EI fragmentation GaH + e⁻ → H⁺ + Ga + 2e⁻ in the gas phase; r²SCAN-D4//ωB97X-D3(BJ) (remark: not checked against measurements); thermochemical threshold energy at 0 K 16.34 eV
gas-phase dissociative ionization e⁻ + n-C3F7 → C3F6 + F⁺ + 2 e⁻, parent molecule: heptafluoropropyl radical; PBE0-D3(BJ)//ωB97X-D3(BJ) (remark: not checked against measurements); thermochemical threshold energy at 0 K 19.98 eV
gas-phase dissociative electron attachment e⁻ + InMe2(NiPr2) → InMe(NiPr2) + CH3⁻; r²SCAN-D4//ωB97X-D3(BJ) (remark: not checked against measurements); thermochemical threshold energy at 0 K 2.54 eV
gas-phase dissociative electron attachment e⁻ + ZnHMe → ZnH + CH3⁻; r²SCAN-D4//ωB97X-D3(BJ) (remark: not checked against measurements); thermochemical threshold energy at 0 K 3.04 eV
the gas-phase dissociative electron attachment e⁻ + TeMe(NHMe) → Te(NHMe)⁻ + CH3; ωB97M-V//ωB97X-D3(BJ) (remark: not checked against measurements); thermochemical threshold energy at 0 K 0.58 eV
gas-phase dissociative ionization e⁻ + MoCp2Br → MoCp2 + Br⁺ + 2 e⁻; PBE0-D3(BJ)//ωB97X-D3(BJ) (remark: not checked against measurements); thermochemical threshold energy at 0 K 14.69 eV
MoSF⁻ formation by electron attachment to gas-phase MoSF<sub>2</sub> with loss of a neutral fluorine atom; r²SCAN-D4//ωB97X-D3(BJ) (remark: not checked against measurements; a ground state's spin is unsure); thermochemical threshold energy at 0 K 3.76 eV
gas-phase dissociative electron attachment e⁻ + tmeda → (CH3)2NCHCH2N(CH3)2 + H⁻, parent molecule: tetramethylethylenediamine; PBE0-D3(BJ)//ωB97X-D3(BJ) (remark: not checked against measurements); thermochemical threshold energy at 0 K 3.01 eV
gas-phase dissociative ionization e⁻ + GaMe2(vinyl) → GaMe(vinyl)⁺ + CH3 + 2 e⁻; B2GP-PLYP-D3(BJ)//ωB97X-D3(BJ) (remark: not checked against measurements); thermochemical threshold energy at 0 K 9.13 eV
gas-phase EI fragmentation pathway CHCl + e⁻ → CH + Cl⁺ + 2e⁻; CCSD(T)//ωB97X-D3(BJ) (remark: a ground state's spin is unsure; spin-contaminated); thermochemical threshold energy at 0 K 16.84 eV
the gas-phase dissociative ionization e⁻ + GeMe3(O2CH) → GeMe3 + O2CH⁺ (rearranged) + 2 e⁻; B2GP-PLYP-D3(BJ)//ωB97X-D3(BJ) (remark: not checked against measurements); thermochemical threshold energy at 0 K 12.11 eV
the gas-phase dissociative ionization e⁻ + Ti(NEtMe)4 → Ti(NEtMe)3⁺ (rearranged) + NEtMe + 2 e⁻; PBE0-D3(BJ)//ωB97X-D3(BJ) (remark: not checked against measurements); thermochemical threshold energy at 0 K 8.46 eV